Calculated properties

rock salt Al0.67Sc0.33N with C on 4.17% of the anion sites and O on 4.17% of the anion sites, zero stress, one Al$_{32}$Sc$_{16}$C$_2$N$_{44}$O$_2$ special quasirandom structure (SQS) / r2SCAN+rVV10 / mean Bader charge on Al atoms: 2.52 e / mean Bader charge on Sc atoms: 1.89 e / mean Bader charge on N atoms: -2.32 e / mean Bader charge on C atoms: -2.81 e / mean Bader charge on O atoms: -1.62 e